{"compound": "H_i in the interfacial region of HfSiO4 on Si(001)", "system": "7.9 Å from interface 2 into the Si, lower (001) Si face in contact with HfSiO4, 2×Si bonds for Q = +1, 1×Si bonds for Q = -1", "method": "TASK", "remark": "one site in one model; the same calculation in HSE06 missed its lab check", "effective electron correlation energy, U_eff, of the defect in charge state 0 [eV]": 0.00}
{"compound": "4H-SiC", "space_group": "P63mc", "system": "interstitial Ta, 4H polytype, charge +3, no free-carrier scattering, averaged over directions", "method": "r2SCAN + T-matrix and Boltzmann transport", "remark": "this method missed its lab check on dopants that give free carriers; the defect's scattering is probably a little low", "lattice thermal conductivity κ_L (300 K, 1e17 defects/cm³) [W/(m K)]": 421, "κ_L at 300 K with 1 × 10¹⁸ defects/cm³ [W/(m K)]": 376, "phonon thermal conductivity at 300 K and a defect density of 1 × 10¹⁹ cm⁻³ [W/(m K)]": 252, "κ_latt(300 K) at a defect concentration of 1×10²⁰ cm⁻³ [W/(m K)]": 98.7}
{"compound": "TaN", "space_group": "P-6m2", "system": "rhodium-on-nitrogen substitution (RhN)", "method": "PBEsol on r2SCAN geometries", "remark": "not checked against measurements", "heat of solution of rhodium (references: bulk Rh, N2) [eV]": 9.67}
{"compound": "monoclinic Ga2O3", "system": "lithium–zirconium complex (LiGa–ZrGa), charge 0, spin 1/2, on the Ga site with 4 O at a mean 1.84 Å and the Ga site with 6 O at a mean 2.00 Å, about C1 symmetry, nucleus: Ga with 4 O at 1.83 to 1.86 Å, 3.28 Å from the atom with the most spin", "method": "PBEsol on HSE06 geometries", "N↑ − N↓ in the atom's Voronoi cell [electrons]": -0.001}
{"compound": "SiCl2I on a NiSi(010) surface terminated by both Ni and Si atoms (indexed with b < a < c)", "method": "RPBE//rev-vdW-DF2", "remark": "the same calculation in rev-vdW-DF2 missed its lab check", "formation energy (gas-phase reference states: HCl, SiH4, HI, H2) [eV]": -2.37}
{"compound": "NbC", "space_group": "Fm-3m", "system": "nitrogen trapped by the carbon vacancy", "method": "r²SCAN", "remark": "not checked against measurements", "base-10 logarithm of the number of vacancies per host atom needed to bind half of the nitrogen atoms at 100 °C": -65.1, "base-10 logarithm of the number of vacancies per host atom needed to bind half of the nitrogen atoms at 400 °C": -35.6, "base-10 logarithm of the number of vacancies per host atom needed to bind half of the nitrogen atoms at 800 °C": -21.9}
{"compound": "MoOI2(a) → MoI2(a) + O(a) on the Si-terminated (110) face of Mo5Si3", "method": "r2SCAN+rVV10//rev-vdW-DF2", "remark": "this method puts whole depositions too far uphill", "reaction energy with each species adsorbed separately [eV]": -0.88}
{"compound": "hydroxylated α-Al2O3(1-102), with 4.1 terminal OH and 4.1 bridging OH per nm²", "system": "band of the symmetric C-H stretch of CH3 bonded to Si (3 modes per cell) at the reacting site after the step O-H* + SiMe3(NMe2) → O-SiMe3* + HNMe2, 1.2 nm² cell", "method": "GGA-PBEsol", "remark": "the product may have lower forms", "average length of the stretching bonds [angstrom]": 1.106}